amorphous InGaZnO4, O atom (bonded to 1 In and 2 Ga; 2.91 Å from the defect) at an O vacancy (charge 0; the missing O was bonded to 2 In and 1 Ga; nearest metals Ga at 1.7 Å, In at 1.9 Å, In at 2.7 Å, In at 3.5 Å and In at 3.6 Å) by LAK on r2SCAN geometries (remark: such values missed their lab check; a learned potential made the glass) -> C_Q(¹⁷O) 4.27 MHz